{"formula": "PtGa2Te4", "sg": "I4/m, no. 87", "xc": "r2SCAN+rVV10", "formation energy [eV per atom]": -0.35}
{"formula": "Li3NbO4", "sg": "Pmn2_1, no. 31", "xc": "PBE0", "magnetic moment [μB per atom]": 0.00}
{"formula": "CuAu2", "sg": "I4/mmm, no. 139", "xc": "GGA-PBEsol", "phonon-limited resistivity at 300 K [μΩ cm]": 3.1}
{"formula": "PN2H", "sg": "P2_12_12_1, no. 19", "xc": "r2SCAN+rVV10", "volume [Å³ per atom]": 9.5}
{"formula": "RbZrCl5", "sg": "C2/m, no. 12", "xc": "PBEsol, harmonic", "lowest optical phonon at Γ (negative if imaginary) by PBEsol [cm⁻¹]": 22, "highest phonon at Γ without the LO shift by PBEsol [cm⁻¹]": 328, "lowest phonon among the waves that double the cell (negative if imaginary) by PBEsol [cm⁻¹]": -13, "most imaginary phonon (negative, or 0 if there is none) by PBEsol [cm⁻¹]": -13, "top of the phonon spectrum by PBEsol [cm⁻¹]": 378}
{"formula": "Nd2Ti2O5Se2", "sg": "I4/mmm", "xc": "r²SCAN", "electronic permittivity": 6.88, "lowest optical vibration [cm⁻¹]": 53, "highest vibration at Γ, with the longitudinal shift [cm⁻¹]": 1017, "largest principal Born charge of Ti [e]": 8.03}
{"formula": "YInSe2", "sg": "R-3m, no. 166", "case": "gap: HSE06, wavelength: 589, thickness: 500", "xc": "r2SCAN with independent particles and HSE06's gap, where absorption reaches 1 per μm", "remark": "by direct transitions alone, 1.02 eV above the indirect gap", "photon energy at which absorption reaches 1 per μm [eV]": 2.27}
{"formula": "SrY3As3", "sg": "P4/mmm, no. 123", "xc": "r2SCAN+rVV10", "magnetic moment [μB per atom]": 0.07}
{"formula": "SrRhPb3", "sg": "P-6m2", "xc": "GGA-PBEsol", "magnetic moment [μB per atom]": 0.00}
{"formula": "monoclinic NiP2", "case": "temperature: 300", "xc": "Boltzmann equation in PET-MAD, on a structure that the potential relaxed and DFT didn't", "share of the lattice thermal conductivity that is tunnelling between modes at 300 K by the Boltzmann equation in a learned potential [%]": 0.0, "share of the heat-carrying phonons' scattering that is by four-phonon collisions at 300 K by the Boltzmann equation in a learned potential [%]": 5, "free path beyond which half of the heat is carried at 300 K by the Boltzmann equation in a learned potential [nm]": 125.2}
{"formula": "Y(CO3)F", "sg": "P-6m2, no. 187", "xc": "r²SCAN", "volume [Å³ per atom]": 14.9}
{"formula": "Cd2Ge3O8", "sg": "C2/m", "xc": "r²SCAN", "magnetic moment [μB per atom]": 0.00}
{"formula": "LiAcSbH", "sg": "P3m1, no. 156", "xc": "r²SCAN", "electronic permittivity": 10.04, "lowest optical vibration at Γ [cm⁻¹]": 104, "highest vibration at Γ, with the longitudinal shift [cm⁻¹]": 827, "mean frequency of the polar vibrations [cm⁻¹]": 126}
{"formula": "rorisite (CaClF)", "sg": "P4/nmm", "xc": "r²SCAN", "electronic permittivity": 2.89, "lowest optical vibration at Γ [cm⁻¹]": 145, "highest vibration at Γ, with the longitudinal shift [cm⁻¹]": 440, "mean frequency of the polar vibrations [cm⁻¹]": 172}
{"formula": "Zr6PtBi2", "sg": "P-62m", "xc": "r²SCAN", "density [g/cm³]": 9.40, "energy above competing phases [meV/atom]": -55, "cohesive energy [eV/atom]": 5.54, "states at Fermi level [per eV per atom]": 0.63}
{"formula": "Li4(O2)F3", "sg": "P-6m2, no. 187", "xc": "r²SCAN", "theoretical band gap [eV]": 0.00}